DFT results

With r2SCAN+rVV10, we obtain for an isolated Na atom adsorbed on the bare Ta termination of θ-TaN(0001) (remark: this method missed its lab check on barriers; the program warned about an electronic state; the slab's magnetism may be an artefact) a lowest hopping diffusion barrier of 0.024 eV. Calculations on the Pt(C2O4)2²⁻ ion in water solution (square planar, singlet, ligand bound by 4 carboxyl O; ligand, in any protonation state: oxalate) with ωB97M-V/SMD//B3LYP-D4 with no outer waters yield a Wiberg index of the platinum–carboxyl oxygen bond of 0.38. With r2SCAN+rVV10//rev-vdW-DF2, we obtain for the reaction H2* + Cl* → HCl* + H* on Mo(321) precovered with 7.2 Cl per nm² (surface cell area 1.11 nm²) (remark: not checked against measurements) a reaction energy with each species adsorbed separately of 1.18 eV. Calculations on the reaction N-H* + BCl3 → N-BCl2* + HCl (first ligand exchange) on α-cristobalite SiO2(101) surface with 4.9 NH2/nm² (1.63 nm² supercell) with r2SCAN+rVV10 (remark: the surface is metastable, as it has a lower form) yield a ZPE(TS) − ZPE(adsorbed reactants) of -0.05 eV, a ZPE correction to the TS energy (relative to separated reactants) of 0.05 eV, a ZPE correction to E_ads (before reaction) of 0.10 eV and a zero-point energy correction to the reaction energy (separated reactants to separated products) of -0.09 eV. With DD-PBE0 on HSE06 geometries, we obtain for a C–Ta defect pair (C_{O}–Ta_{Hf}) in baddeleyite-type HfO2 (charge -2, spin 1/2, on the O site with 4 Hf at a mean 2.20 Å, about C1 symmetry, nucleus: Hf with 6 O at 2.08 to 2.30 Å and 1 C at 2.15 Å, 3.9 Å from the atom with the most spin) a Voronoi spin population of the atom of 0.032 electrons. With scalar-relativistic r2SCAN, we obtain for the isolated neutral Re–Os diatomic system (lowest state found, φ defined by V(r) = (Z_1Z_2e²/4πε_0r)φ(r)) (remark: not checked against measurements; lacks spin-orbit coupling, which matters here) a screening function φ(1.1 Å) of 0.00228, a screening function φ(1.2 Å) of 0.00148, a screening function φ(1.3 Å) of 0.000932, a screening function φ(1.4 Å) of 0.000558, a screening function φ(1.5 Å) of 0.000307 and a screening function φ(1.6 Å) of 0.000141. With HISS, we obtain for interstitial H in amorphous In-Zn oxide (In:Zn = 1:1) (162-atom sample no. 3, Fermi level at the conduction band minimum, against ½H2) (remark: a learned potential made the glass; the activation energy is too high, to judge by measurements) a formation plus migration energy for long-range diffusion, from the lowest-energy site, charge state +1 of 0.12 eV. Calculations on a B–vacancy defect pair (B_{Si}–V_{N}) in beta-Si3N4 (N site type: 3 × Si at mean 1.73 Å, spin polarization 1 μB at q = -1 and 0 μB at q = -2) with HSE06 (remark: one charge is never the lowest (negative U); the pair isn't bound at some charges; such energies were too low in their lab check) yield a Franck-Condon photoionization energy for electron release from charge -2 of 3.20 eV and a vertical emission energy for radiative hole capture at charge state -2 of 2.57 eV. With HSE06 on r2SCAN geometries, we obtain for an O atom (bonded to 4 In; 3.71 Å from the defect) at an O vacancy (charge +2; the missing O was bonded to 3 In; nearest metals In at 2.1 Å, In at 2.2 Å, In at 2.5 Å, In at 3.4 Å and In at 3.8 Å) in amorphous In2O3 (remark: such values missed their lab check; a learned potential made the glass) a ¹⁷O quadrupolar coupling constant C_Q of 1.82 MHz. Calculations on Al on Y's site next to N on O's site in cubic Y2O3 (Ia-3) (charge +2, spin 1/2, on the Y site with 6 O at a mean 2.28 Å, about C1 symmetry, nucleus: N with 1 O at 1.39 Å, 1 Al at 1.92 Å and 1 Y at 2.39 Å, part of the defect and with the most spin) with HSE06 yield an isotropic part of the nitrogen-14 hyperfine tensor of 30.2 MHz, a dipolar hyperfine coupling T of ¹⁴N (A∥ = A_iso + 2T) of 39.1 MHz, a quadrupolar coupling constant C_Q for nitrogen-14 of -6.63 MHz, an electric field gradient asymmetry parameter of 0.61, a Voronoi spin population of the atom of 0.766 electrons and a s contribution to the site's PAW-sphere spin magnetisation of 0.020 electrons. Calculations on the band of the antisymmetric deformation of CH3 bonded to Si (mixed with the antisymmetric deformation of CH3 bonded to Ru and Si; 2 modes per cell) at the reacting site before the step SiMe3* → SiMe2* + Me* (earlier: SiMe3(NMe2) dissociates at its bond to NMe2) on bare Ru(0001) surface (cell area 1.0 nm²) with rev-vdW-DF2 (remark: not checked against measurements) yield a surface-normal component of the infrared intensity per cell of 0.2 km/mol. With r2SCAN, we obtain for the recoil ejection of F from the surface of clean Ge(100)-p(2×2) buckled-dimer surface after addition of 4.7 HF per nm² (outermost F coordinated to 1 Ge of the surface, kicked straight out along the normal, lateral cell area 1.28 nm², 0 K) (remark: this method missed its lab check on differences between elements' cohesive energies) an energy required to fully detach neutral F without re-optimisation of any atomic positions of 5.18 eV. With r2SCAN, we obtain for an O atom (bonded to 3 In; 2.76 Å from the defect) at interstitial H (charge -1; as H on metal; nearest metals Zn at 1.7 Å, In at 2.1 Å, In at 3.0 Å, Zn at 3.3 Å and In at 3.9 Å) in amorphous ternary oxide containing indium and zinc in a mole ratio of 2 to 1 (remark: such values missed their lab check; a learned potential made the glass; usually not the lowest form at this charge) a ¹⁷O quadrupolar coupling constant C_Q of 5.15 MHz and a quadrupolar asymmetry parameter η_Q of 0.61. Calculations on a neutral Te atom on P's site in clean InP(110) (1.47 nm² cell) with r2SCAN+rVV10 yield a ⟨d(Te–host)⟩ for the bonds of Te in the top atomic layer of 2.85 Å, an average bond length between Te in the second atomic layer and its host neighbors of 2.87 Å, an average bond distance ⟨r⟩ to the surrounding host atoms for Te in the third atomic plane of 2.87 Å, an average Te–host bond length in the fourth layer of 2.85 Å and a d_avg of the Te–host bonds with Te in atomic layer 6 of 2.85 Å. With harmonic transition-state theory on rev-vdW-DF2, we obtain for the reaction Sc(Me-amd)Cp2* → Sc(Me-amd)(Cp)* + (Cp)* on Al/Sc-terminated Al3Sc(111) precovered with 2.5 CH3CH(CH2)CH3 per nm² (2.03 nm² cell, Me-amd: N,N'-dimethylacetamidinate) (remark: this method missed its lab check on clean surfaces' barriers; the barrier may be far too high, as the path may not begin at the reactant's lowest pose; the barrier may be far too high, as the top wasn't joined to the reactant; no saddle, as the path falls straight to the products; may be too fast, as any rise to the separated fragments isn't counted) a log₁₀ of the forward rate constant k_f (s⁻¹) at 200 °C of -2.0, a log₁₀ of the forward rate constant k_f (s⁻¹) at 300 °C of 0.5 and a log₁₀ of the forward rate constant k_f (s⁻¹) at 400 °C of 2.3. Calculations on V_O with 2 N substituting for 2 adjacent O, near the amorphous ZrO2/amorphous Al2O3 interface (0.1 Å into the a-Al2O3 from interface 1) with HSE06 (remark: one site in one model; involves a charge at which two N have bonded as N2 or its anion; a nearby site is lower; a lower state of another sort isn't counted; includes a wider rearrangement of the stack; this method missed its lab check) yield a +5/+3 CTL referenced to the VBM of amorphous ZrO2 of 2.23 eV, a +4/+3 CTL referenced to the VBM of amorphous ZrO2 of 2.29 eV and a +3/+2 CTL referenced to the VBM of amorphous ZrO2 of 2.33 eV. Calculations on Mg on C's site next to interstitial H in C (Fd-3m) (charge 0, spin 1/2, about Cs symmetry, nucleus: C with 4 C at 1.52 to 1.55 Å, 2.27 Å from the atom with the most spin, mean of 4 alike) with r2SCAN on HSE06 geometries (remark: in a test radical the isotropic part was over 25% off the all-electron value) yield an isotropic ¹³C hyperfine coupling constant of 23.2 MHz and a dipolar part of the ¹³C hyperfine interaction, (A∥ − A_iso)/2 of 4.14 MHz. Calculations on an O vacancy with added N near the interface of SiO2 on the polar faces of Al0.25Ga0.75N (Al0.25Ga0.75N(0001) metal face/a-SiO2 interface 1, 1.0 Å into the SiO2) with HSE06 (remark: one site in one model; this method missed its lab check) yield an isotropic HFCC (14N) of the atom with the largest spin population, charge state +2 of 40.3 MHz. Calculations on a Ga atom (bonded to 4 O; 3.42 Å from the defect) at an O vacancy holding one H (charge +1; as H on metal; the missing O was bonded to 1 Ga and 2 Zn; nearest metals Zn at 1.7 Å, Zn at 2.0 Å, Ga at 2.9 Å, Ga at 3.0 Å and Ga at 3.4 Å) in amorphous Ga-Zn oxide (Ga:Zn = 1:1) with HSE06 on r2SCAN geometries (remark: such values missed their lab check; a learned potential made the glass) yield a nuclear quadrupole coupling constant C_Q of ⁷¹Ga of 10.2 MHz. With transition-state theory with Eckart tunneling on ωB97M-V//ωB97X-D3(BJ), we obtain for the gas-phase protolysis MoH2(EtCp)2 + CH3OH → MoH(CH3O)(EtCp)2 + H2 (remark: this method missed its lab check on rates) a log10 of the high-pressure-limit rate constant (cm³ molecule⁻¹ s⁻¹) at 100 °C of -46.2, a log10 of the high-pressure-limit rate constant (cm³ molecule⁻¹ s⁻¹) at 200 °C of -39.6, a log10 of the high-pressure-limit rate constant (cm³ molecule⁻¹ s⁻¹) at 300 °C of -35.2 and a log10 of the high-pressure-limit rate constant (cm³ molecule⁻¹ s⁻¹) at 400 °C of -32.1. Calculations on the reaction Ge-Ge + H2S → Ge-SH + H-Ge of one molecule with one Ge-Ge bond in GeSe in non-crystalline form (for cleavage of one 2.6 Å bond chosen for its low TS energy, with attack on Ge bound to 2 Se and 1 Ge, the leaving-group Ge joined to 2 Se and 2 Ge at 103°, 110° and 127° to the cleaved bond) with r2SCAN+rVV10 (remark: this method missed its lab check on reaction energies; a learned potential made the glass; other bonds change too; includes a lasting rearrangement of the glass) yield an energy of the product minus that of the free molecule plus the empty glass of 0.51 eV. With ωB97M-V/C-PCM//B3LYP-D4, we obtain for the cluster-model (Si10, H-capped, (111)-like) corner Si(OH)-Si bond under oxidation by H2O2 with HCl in aqueous solution (3 more explicit waters, c(etchant) = 1 mol/L, etchant preassembled, oxidation in multiple steps) (remark: this method missed its lab check) a Gibbs free energy barrier at 25 °C (largest rise from the reactants or any preceding minimum) of 120.5 kJ/mol and a common logarithm of the transition-state theory (TST) rate per bond per second with 1 molar pre-associated etchant at 25 °C of -8.3. Calculations on SiH3 coadsorbed with acac on Ir(211) (acac preadsorbed at 1.6 nm⁻²) (1.82 nm² cell, acac: acetylacetonate) with rev-vdW-DF2 (remark: a bond is so stretched that an adsorbate may be little more than its pieces; the layer rearranges into a higher form than its reference, and a lower one may exist; an adsorbed state may be short-lived; the layer has a lower arrangement that the search missed; the search may have missed a lower arrangement of the layer) yield a nearest surface Ir distance from adsorbate Si of 2.34 Å, a nearest surface Ir distance from adsorbate H of 1.66 Å and an intra-adsorbate Si–H bond length of 1.50 Å. Calculations on the Ru interstitial (Ru_{i}) in MgAl2O4 spinel with DD-RSH-CAM (remark: a lower state may be missing; less sure for a partly filled d or f shell; the host's gap may be too wide; this method missed its lab check) yield a (+2/+3) thermodynamic transition level above the valence band edge of 3.80 eV, a (+2/+3) thermodynamic transition level below the conduction band edge of 5.44 eV, a (+1/+2) thermodynamic transition level above the valence band edge of 6.40 eV, a (+1/+2) thermodynamic transition level below the conduction band edge of 2.83 eV, a (−2/−1) thermodynamic transition level above the valence band edge of 8.11 eV and a (−2/−1) thermodynamic transition level below the conduction band edge of 1.13 eV.